Task: estimate the rev-vdW-DF2 result for CH$_{3}$OH(ads) → CH$_{3}$O(ads) + H(ads) on HfSi(210) (Si termination, b < c < a setting).
Answer: O-H distance in the transition state (breaking bond) 1.35 Å, magnitude of the transition state's imaginary frequency (rigid slab) 1127 cm-1, net Bader charge on the adsorbate in the transition state -0.51 e and zero-point correction to the forward barrier -0.19 eV

Task: estimate the rev-vdW-DF2 result for the reaction CH3OH* + O* → CH3O* + OH* on Ru(0001) precovered with 5.9 O per nm² (1.02 nm² cell).
Answer: O-H distance in the transition state (breaking bond) 1.29 Å, H-O distance in the transition state (forming bond) 1.16 Å, magnitude of the transition state's imaginary frequency (rigid slab) 707 cm-1, net Bader charge on the adsorbate in the transition state -0.80 e and zero-point correction to the forward barrier -0.14 eV

Q: What does rev-vdW-DF2 give for the reaction H2O* + O* → 2 OH* on Ni/Si-terminated NiSi(111) precovered with 13.0 O per nm² (supercell area of 1.16 nm²) (remark: the layer has a lower arrangement that the search missed; the surface itself rearranges; the layer rearranges into a lower form than its reference; may include a further rebuilding of the surface)?
A: The O-H distance in the transition state (breaking bond) is 1.22 Å, the H-O distance in the transition state (forming bond) is 1.22 Å, the magnitude of the transition state's imaginary frequency (rigid slab) is 446 cm-1 and the net Bader charge on the adsorbate in the transition state is -1.65 e.

Q: What does rev-vdW-DF2 give for H$_{2}$O$_{2}$* → OOH* + H* on Ir(111) at a MeCp precoverage of 1.9 nm⁻² (supercell area of 1.61 nm²)?
A: The O-H distance in the transition state (breaking bond) is 1.37 Å, the magnitude of the transition state's imaginary frequency (rigid slab) is 1045 cm-1, the net Bader charge on the adsorbate in the transition state is -0.29 e and the zero-point correction to the forward barrier is -0.18 eV.